Computed values

Task: estimate the r2SCAN+rVV10 result for the reaction O-H* + HfCp2Me2 → O-Hf(C5H5)2Me* + CH4 (HfCp2Me2 = bis(cyclopentadienyl)dimethylhafnium) at a full inhibitor layer of (dimethylamino)trimethylsilane (bound by SiMe3(NMe2) + H* → SiC3H9* + C2H7N; 2.8 per nm²), less one molecule per cell, on amorphous SiO2 with 4.1 OH per nm² (1.45 nm² cell) (remark: one patch of a glass that a learned potential made; the slab has a lower form).
Answer: Bader charge of the reacting O atom at the transition state -1.53 e, Bader charge of the reacting H atom at the transition state 0.50 e, Bader charge of the reacting Hf atom at the transition state 2.21 e and Bader charge of the reacting C atom at the transition state -0.52 e